Simulation summary

Compound & Symmetry & Case & Theory & Remark & Result \\
\hline
EuNi4Sb2 & R-3m & - & DFT-PBEsol & - & lattice constant a 4.131 Å; lattice constant c 23.93 Å; density 8.879 g/cm³; mean distance to the nearest neighbour 2.563 Å; shortest distance from Ni to another atom 2.434 Å \\
Ir$_2$CoFe$_{13}$ & #123 & - & MACE-MPA-0 (machine-learned potential) & - & energy of formation -0.02 eV/atom \\
AlB$_3$N$_2$P$_2$ & #25 & - & DFT-r2SCAN & - & density of states within about 0.2 eV of the Fermi level 0.172 states/eV per atom \\
Ga$_3$B$_5$N$_6$Sb$_2$ & #6 & - & r²SCAN+rVV10 & - & density 4.590 g/cm³; mean distance to the nearest neighbour 1.597 Å; lattice constant a 5.051 Å; lattice constant c 6.844 Å; β of the conventional cell 90.16 °; mean distance from the Ga site to its first shell of neighbours 1.891 Å \\
ordered TaRhGa$_{0.5}$Al$_{0.5}$ & #187 & - & MACE-MPA-0 (machine-learned potential) & without LO-TO splitting & top optical phonon 311 cm-1 \\
Pt$_4$Ti$_3$ & #139 & - & DFT-r2SCAN & - & density 13.77 g/cm³; mean distance to the nearest neighbour 2.632 Å; lattice constant a 3.347 Å; lattice constant c 19.90 Å; mean distance from the Pt site to its 14 nearest neighbours 2.945 Å \\
RhN$_2$ & #58 & -0.8% uniaxial strain along [010] & DFT-PBEsol & - & volume 9.0 Å³/atom \\
W$_3$TaS$_4$Se$_4$ & #44 & -2.4% biaxial strain in the (010) plane & r²SCAN+D3(BJ) & - & density of states within about 0.4 eV of the Fermi level 0.303 states/eV per atom; energy relative to the unstrained cell 19.42 meV/atom; mean in-plane stress, positive in tension -6.635 GPa \\
In$_2$YNaCl$_6$ & #146 & - & DFT-PBEsol & - & bulk modulus 18 GPa \\
Ca2CdZnSe4 & I-42m & - & DFT-r2SCAN & - & density 3.936 g/cm³; mean distance to the nearest neighbour 2.597 Å; lattice constant a 6.177 Å; lattice constant c 12.69 Å; mean distance from the Ca site to its 4 nearest neighbours 2.817 Å \\
CdRbSbCl$_6$ & #149 & - & HSE06+BSE & - & binding energy of the lowest direct exciton 1.027 eV; energy of the lowest bright exciton 3.366 eV; refractive index at 589 nm with excitons 2.047 \\
ordered Hf$_{1.5}$Ti$_{0.5}$CrSi$_2$ & #38 & -1% uniaxial strain along [100] & PET-MAD-S 1.6 (machine-learned potential) & - & energy relative to the unstrained cell 0.909 meV/atom; uniaxial stress, positive in tension -1.830 GPa \\
ZnIn$_2$SiO$_4$ & #12 & +3% biaxial strain in the (001) plane & DFT-r2SCAN & - & density of states within about 0.2 eV of the Fermi level 0.027 states/eV per atom; energy relative to the unstrained cell 21.60 meV/atom; mean in-plane stress, positive in tension 9.232 GPa \\
AlLiS$_2$ & #160 & - & DFT-r2SCAN & - & energy of formation -1.39 eV/atom \\
AuAg & R-3m & - & WC & - & density of states within about 0.2 eV of the Fermi level 0.272 states/eV per atom; mean Fermi velocity 13.44 10⁵ m/s \\
Cu$_2$CoMo & #123 & on the lattice of MoCoNi2 & MS1 & - & net moment 0.72 μB/atom \\